Computed values

| Crystal | Space group | Theory | Charge neutrality level above the VBM [eV] |
|---|---|---|---|
| B2N2Se | P1 | an estimate of the branch point (r2SCAN) | 1.20 |